Simulation summary

Calculations on a bilayer of GaSe-type GaInSe2 (Se-Ga-In-Se from the bottom) midway between AbbA BaaB and AbbA CbbC stacking (site letters run upward through the stack, cations lowercase and anions uppercase) with HSE06-D3(BJ) on r²SCAN+rVV10 geometries (remark: not checked against measurements; sensitive to the layer spacing, which this method didn't relax) yield an energy relative to AbbA BaaB stacking of 20.76 meV per unit cell.

With r²SCAN+rVV10, we obtain for a GaSe-type Ga2SeTe bilayer in AbbA CbbC stacking with the layers facing each other through their Te planes, each layer Te-Ga-Ga-Se from the interface outward (site letters run upward through the stack, cations lowercase and anions uppercase) (remark: not checked against measurements) an energy relative to AbbA BaaB stacking of 10.09 meV per unit cell, a van der Waals gap (distance between facing atomic planes) of 3.621 Å, an interlayer shear mode of rigid layers of 11.2 cm^-1 and an ω_LBM (rigid layers) of 21.3 cm^-1.

With optB86b-vdW, we obtain for a GaSe-type In2SeTe bilayer in AbbA CbbC stacking with the layers facing each other through their Te planes, each layer Te-In-In-Se from the interface outward (site letters run upward through the stack, cations lowercase and anions uppercase) (remark: not checked against measurements; sensitive to the choice of valence shells) an energy relative to AbbA BaaB stacking of 4.10 meV per unit cell and a van der Waals gap (distance between facing atomic planes) of 3.255 Å.

With r²SCAN+rVV10, we obtain for a bilayer of GaSe-type In2SSe (S-In-In-Se from the bottom) with its upper layer shifted 5/12 of the cell's long diagonal from AbbA AccA stacking (sites lettered from the bottom, anions in capitals, AbbA BaaB is at 1/3) (remark: not checked against measurements) an energy relative to AbbA BaaB stacking of 10.18 meV per unit cell, a van der Waals gap (distance between facing atomic planes) of 3.169 Å and a potential step (top vacuum minus bottom vacuum) of 315.4 mV.

With rev-vdW-DF2, we obtain for a bilayer of GaSe-type GaInS2 (S-Ga-In-S from the bottom) in AbbA CbbC stacking (site letters run upward through the stack, cations lowercase and anions uppercase) (remark: not checked against measurements) an energy relative to AbbA BaaB stacking of -1.61 meV per unit cell, a van der Waals gap (distance between facing atomic planes) of 3.002 Å, a potential step (top vacuum minus bottom vacuum) of -645.3 mV, an interlayer shear mode of rigid layers of 15.8 cm^-1 and an ω_LBM (rigid layers) of 26.6 cm^-1.

Calculations on an antiparallel bilayer of GaSe-type InTe in AbbA CbbC stacking (site letters run upward through the stack, cations lowercase and anions uppercase) with HSE06-D3(BJ) on r²SCAN+rVV10 geometries (remark: not checked against measurements; sensitive to the layer spacing, which this method didn't relax) yield an energy relative to AbbA BaaB stacking of -16.34 meV per unit cell.